With LDA, we obtain for Sn substituting for Sb (site 2 of 2) in a sheet of BiSb3O4Br4 (1 in 6) a net spin magnetization integrated over the cell of 0.983 μ_B and a maximum site-projected spin moment of 0.244 μ_B.
With PW91, we obtain for an atomically thin sheet of tetragonal PbO (3 layers) an IP of 4.22 eV.
With PBEsol, we obtain for an antimony-on-tin substitution (Sb_Sn) in Ti2CSn MAX phase (under +1.6% of biaxial strain in the (0001) plane (on the ordered crystal's own axes), 1 in 8) a lattice parameter a of 3.190 Å, a cell length c of 13.48 Å, a doped-site bond distance d_avg, averaged over the 12 nearest neighbours of 3.055 Å and a ΔV/V (per-atom volumes) of -0.254 %.
With PET-MAD-S 1.6 (machine-learned potential), we obtain for In2GaAl2P5 (R3m) a K_0 of 73 GPa.
Calculations on KCdCl3 (Pm-3m) with PBEsol yield a lattice parameter a of 5.158 Å, a crystallographic density D_x of 3.121 g/cm³, a mean nearest-neighbour (NN) spacing of 2.792 Å and an avg. distance from K to its 12 NNs of 3.647 Å. In the lab, KCdCl3 (E24, Pnma) shows a density of 3.33 g/cm³.
Calculations on BiSbSTe2 (Cm) with HSE06@PBE yield a theoretical band gap of 0.20 eV.
With LDA, we obtain for Ta2VC3 (Immm) a formation energy from the elements of -0.59 eV/atom.
With PBEsol, we obtain for a (100) thin film of IrTe2 (about 10 Å thick, with S for the outermost Te) a density of states within about 0.2 eV of the Fermi energy of 0.660 states/eV per atom.
Calculations on the (100) surface of LaIrSi3 (I4mm) (4.3 Å film) with r²SCAN+rVV10 yield a density of states within about 0.2 eV of the Fermi energy of 0.575 states/eV per atom.
Calculations on a zinc-on-silver substitution (Zn_Ag) in ordered AgCl0.5Br0.5 (R-3m) (under -1.5% of biaxial strain in the (0001) plane ({111} on the underlying cubic axes), 25% Zn) with HSE06+D3(BJ) (remark: doubtful) yield a net spin magnetization integrated over the cell of 0.497 μ_B and a maximum site-projected spin moment of 0.197 μ_B.
Calculations on the 3C-SiC (110) surface (F-43m) (9.3 Å film, hydrogen-capped) with LDA yield an IP of 5.26 eV.
With HSE06@PBE, we obtain for the orthorhombic Bi2Se3 (100) surface (Pnma) (11.7 Å film) a theoretical band gap of 1.55 eV. In the lab, bulk Bi2Se3 (rhombohedral, R-3m) shows a band gap of 0.3 eV (single crystal).